Computed values

Task: estimate the PET-OMat-S (machine-learned potential) result for InGaPAs [Cm] (-1.5% biaxial strain in the (001) plane).
Answer: total energy per atom referenced to zero strain 3.736 meV/atom and average in-plane normal stress (+ tensile, − compressive) -1.615 GPa

Q: What does GFN1-xTB (tight binding) give for trigonal TaSi₃C₄ [P3m1]?
A: The lowest Γ-point phonon frequency excluding acoustic modes (imaginary reported as negative) is 79.98 1/cm.

Q: What does GGA-PBEsol give for monoclinic Cs₄As₃Cl₃ [Cm]?
A: The theoretical band gap is 0.45 eV.

Task: estimate the GGA-PBE result for tetragonal lead zirconate [P4mm] ((100) biaxial strain, ε = +1.5%).
Answer: total energy per atom referenced to zero strain 3.681 meV/atom and average in-plane normal stress (+ tensile, − compressive) 2.737 GPa

Q: What does r²SCAN give for Ta3AlC2 [P63/mmc] (+2.4% biaxial strain in the (10-10) plane, other dimensions held)?
A: The theoretical band gap is 0.00 eV.

In experiments on unstrained TiO2 (anatase, I41/amd), the electron mass is 1 m_e (single crystal).
Q: What does GFN1-xTB (tight binding) give for anatase titanium dioxide (-3% (110) biaxial strain, out-of-plane dimension fixed) (remark: doubtful)?
A: The electron effective mass is 0.93 mₑ.

Task: estimate the GFN1-xTB (tight binding) result for tetragonal B₂NAs [P4̄m2] ((110) biaxial strain, ε = +1%).
Answer: total energy per atom referenced to zero strain 2.596 meV/atom and average in-plane normal stress (+ tensile, − compressive) 4.293 GPa

Q: What does PBE+D3(BJ) give for rhombohedral BiCuSeTe [R3m]?
A: The atomic volume is 30.7 Å³/atom.

In experiments on GeSb4Te7 (amorphous), the optical gap is 0.5 eV (film, optical transmission).
Q: What does PBE+rVV10L give for hexagonal GST-147 [P3̄m1] (remark: doubtful: the gap is so narrow that the bands may be crossed or inverted)?
A: The theoretical band gap is 0.13 eV.

Task: estimate the LAK result for orthorhombic SnZrSr₂O₆ [Amm2].
Answer: theoretical band gap 4.77 eV

Q: What does LDA give for tetragonal NbTaK₂O₆ [P4/mmm] ([100] axis strained uniaxially by +1.5%) (remark: without LO-TO splitting)?
A: The top zone-centre optical mode is 855 1/cm.

Q: What does rev-vdW-DF2 give for hexagonal AlB₅N₆ [P6̄2m]?
A: The atomic volume is 9.5 Å³/atom.